Simulation summary

We ran r2SCAN+rVV10 on Y6PoO12 in R-3 and found that its volume is 14 Å³ per atom.
We ran DFT-r2SCAN on pyrochlore yttrium ruthenate and found that its bulk modulus is 208 GPa.
When SrBi2Nb2O9 in Cmc21 is calculated with r2SCAN+rVV10, the shear modulus is 56 GPa and the Young's modulus is 135 GPa.
When C14 Laves phase ThMn2 is calculated with r2SCAN+DMFT at 600 K with a fixed double counting, the resistivity's change with a tenth of the assumed scattering rate is 3 %, the paramagnet's power factor at 600 K by DMFT is 0.3 μW/(cm K²) and the paramagnet's electronic thermal conductivity at 600 K by DMFT is 11.5 W/(m K).
We ran r2SCAN+rVV10 on the (001) surface of Ca2Pd3 in Immm and found that its work function is 2.3 eV.
When CaCu2O4 in I41/a is calculated with DFT-r2SCAN, the lattice thermal conductivity along a at 300 K by the Boltzmann equation in r2SCAN is 15.01 W/(m K), the lattice thermal conductivity along b at 300 K by the Boltzmann equation in r2SCAN is 15.01 W/(m K), the lattice thermal conductivity along c at 300 K by the Boltzmann equation in r2SCAN is 20.00 W/(m K), the free path beyond which half of the heat is carried at 300 K by the Boltzmann equation in r2SCAN is 60.6 nm, the mean lattice thermal conductivity with one isotope of each element at 300 K by the Boltzmann equation in r2SCAN is 16.87 W/(m K) and the share of the heat-carrying phonons' scattering that is by four-phonon collisions at 300 K by the Boltzmann equation in r2SCAN is 3.5 %.
When YIn3S6 in P21/m is calculated with HSE06 with spin-orbit coupling where it matters, at 300 K, the density-of-states mass of the holes in HSE06 is 2.58 mₑ.
We ran Boltzmann equation in r2SCAN+rVV10 on ZrSe2 (zirconium diselenide) in P-3m1 and found that its share of the lattice thermal conductivity that is tunnelling between modes at 300 K by the Boltzmann equation in r2SCAN is 1.00 %, its ratio of the best direction's lattice thermal conductivity to the worst's at 300 K by the Boltzmann equation in r2SCAN is 4.97, its lattice thermal conductivity in its worst direction at 300 K by the Boltzmann equation in r2SCAN is 2.21 W/(m K), its mean width of the phonons, as a share of their frequency, at 300 K by the Boltzmann equation in r2SCAN is 1.80 % and its mean lattice thermal conductivity at 300 K by the Boltzmann equation in r2SCAN is 8.06 W/(m K).